Simulation summary

Q: What does GGA-PBE give for a sheet of MoSSe (remark: without LO-TO splitting)?
A: The highest optical phonon frequency at Γ is 427 cm^-1.

Task: estimate the revPBE result for perovskite-type GdRh3B.
Answer: electronic density of states near the Fermi level (within about 0.2 eV) 0.682 states/eV per atom, spin polarization P close to the Fermi level 1.38 % and highest spin magnetic moment among all atomic sites 7.038 Bohr magnetons

Task: estimate the r²SCAN result for Ru2Ni (P4/nmm) (+2% biaxial strain in the (100) plane, other dimensions held).
Answer: electronic density of states near the Fermi level (within about 0.2 eV) 1.309 states/eV per atom, E(ε) − E(0) 19.44 meV/atom and average in-plane normal stress (+ tensile, − compressive) 11.95 GPa

Task: estimate the GGA-PBE result for LaScSi2O7 (C2) (at 16 GPa).
Answer: calculated band gap Eg 5.04 eV

Task: estimate the GGA-PBE result for cubic SrTiO3 (Pm-3m).
Answer: E_form -3.16 eV/atom
In the lab, SrTiO3 (Pm-3m) shows a formation enthalpy of -1684 kJ/mol (cubic).

Task: estimate the GGA-PBEsol result for Mg6O5S (P2/m) (-1.5% uniaxial strain along [010]).
Answer: lattice constant a 5.448 angstrom, length of lattice vector b 3.057 angstrom, c 7.629 angstrom, mass per unit volume 3.370 g/cm^3, mean nearest-neighbour (NN) spacing 2.125 angstrom and shortest Mg–neighbor distance in the first coordination shell 2.063 angstrom

Task: estimate the GGA-PBE result for Pb2TiSnO6 (Pmm2) (+1% biaxial strain in the (001) plane).
Answer: lattice constant a 4.074 angstrom, length of lattice vector b 8.083 angstrom, c 4.207 angstrom, mass per unit volume 8.113 g/cm^3, mean nearest-neighbour (NN) spacing 2.070 angstrom and shortest Sn–neighbor distance in the first coordination shell 2.029 angstrom

Task: estimate the PBE+D3(BJ) result for HfSSe (P3m1).
Answer: mean atomic volume 22.9 Å³ per atom

Task: estimate the GGA-PBEsol result for Cu2NiPb (Fm-3m) (remark: without LO-TO splitting).
Answer: highest optical phonon frequency at Γ 176 cm^-1

Task: estimate the SevenNet-l3i5 (machine-learned potential) result for Pt2Cu3Al3 (P-6m2).
Answer: mean atomic volume 15.1 Å³ per atom

Task: estimate the GGA-PBE result for HFeS2 (Cmcm) (at 12 GPa) (remark: doubtful).
Answer: electronic density of states near the Fermi level (within about 0.2 eV) 0.735 states/eV per atom

Task: estimate the GGA-PBEsol result for HfTi3Si8 (Amm2).
Answer: E_form -0.65 eV/atom

Q: What does GGA-PBEsol give for IrNi7Si8 (Cm)?
A: The electronic density of states near the Fermi level (within about 0.4 eV) is 0.265 states/eV per atom.

Task: estimate the GGA-PBE result for Nb2TiWO8 (Cm) (-0.75% uniaxial strain along [001]).
Answer: electronic density of states near the Fermi level (within about 0.4 eV) 0.331 states/eV per atom

Q: What does GGA-PBE give for cubic SrVO3 (Pm-3m)?
A: The electronic density of states near the Fermi level (within about 0.2 eV) is 0.339 states/eV per atom, the spin polarization P close to the Fermi level is 15.06 % and the highest spin magnetic moment among all atomic sites is 0.260 Bohr magnetons.

Q: What does PET-OMat-S (machine-learned potential) give for Sc4Ir2InAl (Pmmm) (remark: without LO-TO splitting)?
A: The highest optical phonon frequency at Γ is 299 cm^-1.